DFT results

Compound & Symmetry & System & Theory & Remark & Result \\
\hline
MoTiBa2O6 & I4/mmm, #139 & substitutional N on the O site, 1 in every 18 substituted & DFT-r2SCAN & - & substitutional energy 2.92 eV \\
PdRh2Ru & R-3m, #166 & - & DFT-PBEsol & - & compression modulus 277 GPa \\
Ca2H3Br & P-3m1, #164 & neutral Ca vacancy, 54-atom supercell, referenced to the pure elements & PBEsol+D3(BJ) & doubtful: it includes the strain energy of another functional's geometry & ΔE_f 3.66 eV \\
PtNi3Pd8 & P1, #1 & - & EAM (force field) & - & mean atomic volume 14.0 Å³ per atom \\
NbPtSi & Pnma & (010) surface, 9.5 Å film & HISS & - & E_vac − E_F 4.70 eV \\
LuNaO2 & R-3m, #166 & (10-10) surface plane, 3.8 Å slab & MACE-MPA-0 (machine-learned potential) & - & surface energy 1.31 J/m2 \\
NiPt2Ru3 & P3m1, #156 & (11-20) surface plane, 8.1 Å slab & DFT-HSE06 & - & theoretical band gap E_g 0.00 eV \\
HfGeSe & P4/nmm, #129 & substitutional Cl on the Se site, 1 in every 16 substituted & DFT-HSE06 & doubtful: it includes the strain energy of another functional's geometry & substitutional energy 1.04 eV \\
AgAu2 & Cmcm, #63 & neutral Ag self-interstitial, 36-atom host supercell & vdW-DF-cx & doubtful & near-Fermi-level density of states (DOS, window half-width ≈ 0.4 eV) 0.261 states/eV per atom \\
Cr2Ti3CN4 & R3m & Sn substituting for Ti (site 3 of 3), 1 in 12 & DFT-r2SCAN & - & near-Fermi-level density of states (DOS, window half-width ≈ 0.4 eV) 0.287 states/eV per atom; near-E_F spin polarization -6.33 %; net spin magnetisation per cell 20.15 μ_B; maximum site-projected spin moment 2.489 μ_B \\
HfTiFeIr & F-43m & (110) surface, 8.8 Å film & DFT-r2SCAN & doubtful & E_vac − E_F 4.27 eV \\
BiCu4Mg & F-43m, #216 & substitutional Sn on the Bi site, doped with 12.5% tin & DFT-r2SCAN & - & a-axis lattice constant 7.138 Å; mean dopant-site bond length (CN = 16) 2.946 Å; change in average atomic volume -0.969 % \\